Calculated properties

At the RPBE ΔSCF on r2SCAN+rVV10 geometries level, a Cl atom (in BCl2; bonded to B, and to Ru of the surface; one of 2 alike) of reacted BCl3 (split into BCl2 (on Ru) and Cl (on Ru)) on bare Ru(0001) surface (areal coverage of 0.99 per square nanometer) (remark: its lab check passed, but had no case like this; other products may be lower) shows a core-level Cl 2p3/2 binding energy (from the Fermi level, calibrated to one measured line) of 199.15 eV.
At the PBEsol ΔSCF on r2SCAN+rVV10 geometries level, a Cl atom (in Cl4Mo; bonded to Mo, and to Al of the surface; Cl-Mo 2.55 Å, Cl-surface Al 2.23 Å) of the adsorbed product of the step MoCl5 → MoCl4* + Cl* on pristine α-Al2O3(0001) (areal coverage of 0.73 per square nanometer) (remark: its lab check passed, but had no case like this; the product may have lower forms) shows a core-level Cl 2p3/2 binding energy (from the vacuum level of the adsorbate-free surface, calibrated to one measured line) of 204.65 eV.
At the PBEsol ΔSCF on r2SCAN+rVV10 geometries level, a Cl atom (bonded to Al; one of 3 alike) of intact adsorbed AlCl3 on Si(100)-(2×1) with two H atoms per dimer, one at each end (areal coverage of 0.85 per square nanometer) (remark: its lab check passed, but had no case like this) shows a core-level Cl 2p3/2 binding energy (from the vacuum level of the adsorbate-free surface, calibrated to one measured line) of 203.89 eV.
According to r2SCAN ΔSCF on r2SCAN+rVV10 geometries, a Cl atom (in Cl3Hf; bonded to Hf; one of 3 alike) of the adsorbed product of the step HfCl4 → HfCl3* + Cl* on bare Cu(111) surface (areal coverage of 1.14 per square nanometer) (remark: its lab check passed, but had no case like this; the product may have lower forms) has a core-level Cl 2p3/2 binding energy (from the Fermi level, calibrated to one measured line) of 198.88 eV.
According to r2SCAN ΔSCF on r2SCAN+rVV10 geometries, a Cl atom (bonded to Al and 2 Ru of the surface) of reacted SiH2Cl2 (split into ClSi (on Ru), 2 × H (on Ru) and Cl (on Al and Ru)) on clean (110)-oriented RuAl surface (areal coverage of 1.00 per square nanometer) (remark: its lab check passed, but had no case like this; other products may be lower) has a core-level Cl 2p3/2 binding energy (from the Fermi level, calibrated to one measured line) of 198.84 eV.
According to RPBE ΔSCF on r2SCAN+rVV10 geometries, a Cl atom (bonded to Al of the surface) of reacted SiH2Cl2 (split into ClH2Si (on Al) and Cl (on Al)) on bare Al(111) surface (areal coverage of 0.91 per square nanometer) (remark: its lab check passed, but had no case like this; other products may be lower) has a core-level Cl 2p3/2 binding energy (from the Fermi level, calibrated to one measured line) of 198.29 eV.
According to HSE06 ΔSCF on r2SCAN+rVV10 geometries, a Cl atom (bonded to Nb; accepting 2 H bonds from N; one of 5 alike) of intact adsorbed NbCl5 on β-Si3N4(0001) with 6.0 NH2 and 6.0 NH per nm² (coverage 0.67 per nm²) (remark: its lab check passed, but had no case like this; less sure, as electrons probably drifted into a level that the hole pulls down) has a core-level Cl 2p3/2 binding energy (from the vacuum level of the adsorbate-free surface, calibrated to one measured line) of 203.16 eV.
According to PBEsol ΔSCF on r2SCAN+rVV10 geometries, a Cl atom (bonded to Al) of gaseous chlorodimethylaluminium (AlMe2Cl) (isolated gas-phase molecule) (remark: its lab check passed, but lacked some of these elements) has a core-level Cl 2p3/2 binding energy (from the vacuum level, calibrated to one measured line) of 205.37 eV and a core-level Cl 2p3/2 binding-energy shift (relative to Cl bonded to H in gaseous HCl) of -2.02 eV.
At the PBEsol ΔSCF on r2SCAN+rVV10 geometries level, a Cl atom (bonded to Al; accepting 2 H bonds from O) of intact adsorbed AlMe2Cl on SiO2(101) (α-cristobalite, single SiOH: 4.9 nm⁻²) (areal coverage of 0.61 per square nanometer) (remark: its lab check passed, but had no case like this) shows a core-level Cl 2p3/2 binding energy (from the vacuum level of the adsorbate-free surface, calibrated to one measured line) of 204.65 eV.
According to PBEsol ΔSCF on r2SCAN+rVV10 geometries, a Cl atom (in Cl3Hf; bonded to Hf) of the adsorbed product of the step O-H* + HfCl4 → O-HfCl3* + HCl on hydroxylated monoclinic HfO2(-111), with 2.3 terminal OH and 2.3 bridging OH per nm² (coverage 0.76 per nm²) (remark: its lab check passed, but had no case like this; the product may have lower forms) has a core-level Cl 2p3/2 binding energy (from the vacuum level of the adsorbate-free surface, calibrated to one measured line) of 203.80 eV.
At the RPBE ΔSCF on r2SCAN+rVV10 geometries level, a Cl atom (in Cl3Si; bonded to Si; one of 2 alike) of reacted SiCl4 (split into Cl3Si (on Al and Ni) and Cl (on Al and Ni)) on bare NiAl(110) (coverage 1.08 per nm²) (remark: its lab check passed, but had no case like this; other products may be lower) shows a core-level Cl 2p3/2 binding energy (from the Fermi level, calibrated to one measured line) of 199.11 eV.
At the r2SCAN ΔSCF on r2SCAN+rVV10 geometries level, a Cl atom (bonded to Si; accepting 2 H bonds from O) of intact adsorbed SiH2Cl2 on amorphous InGaZnO4 with 6.9 OH groups/nm² (areal coverage of 0.86 per square nanometer) (remark: its lab check passed, but had no case like this; one small patch, and a learned potential made the glass; the surface is metastable, as it has a lower form; at best metastable, as a reacted form is lower) shows a core-level Cl 2p3/2 binding energy (from the vacuum level of the adsorbate-free surface, calibrated to one measured line) of 203.48 eV.
At the r2SCAN ΔSCF on r2SCAN+rVV10 geometries level, a Cl atom (bonded to 3 Ir of the surface) of reacted SnCl4 (split into Cl3Sn (on Ir) and Cl (on Ir)) on bare Ir(111) (coverage 0.98 per nm²) (remark: its lab check passed, but had no case like this; other products may be lower) shows a core-level Cl 2p3/2 binding energy (from the Fermi level, calibrated to one measured line) of 198.72 eV.
According to r2SCAN ΔSCF on r2SCAN+rVV10 geometries, a Cl atom (in Cl3Hf; bonded to Hf; Cl-Hf 2.33 Å) of the adsorbed product of the step Si-H* + HfCl4 → Si-HfCl3* + HCl on (0001)-oriented 4H-SiC with all top-layer Si atoms capped 1:1 by H (areal coverage of 1.02 per square nanometer) (remark: its lab check passed, but had no case like this; the product may have lower forms) has a core-level Cl 2p3/2 binding energy (from the vacuum level of the adsorbate-free surface, calibrated to one measured line) of 204.07 eV.
According to RPBE ΔSCF on r2SCAN+rVV10 geometries, a Cl atom (bonded to 3 Mo of the surface; one of 2 alike) of reacted Cl2 (split into 2 × Cl (on Mo)) on bare Mo(110) (coverage 0.89 per nm²) (remark: other products may be lower) has a core-level Cl 2p3/2 binding energy (from the Fermi level, calibrated to one measured line) of 199.46 eV.
At the r2SCAN ΔSCF on r2SCAN+rVV10 geometries level, a Cl atom (in Cl3Hf; bonded to Hf; accepting an H bond from O) of the adsorbed product of the step O-H* + HfCl4 → O-HfCl3* + HCl on hydroxylated β-Ga2O3(010) at a terminal OH coverage of 5.8 nm⁻² and a bridging OH coverage of 5.8 nm⁻² (areal coverage of 0.73 per square nanometer) (remark: its lab check passed, but had no case like this; the product may have lower forms) shows a core-level Cl 2p3/2 binding energy (from the vacuum level of the adsorbate-free surface, calibrated to one measured line) of 204.19 eV.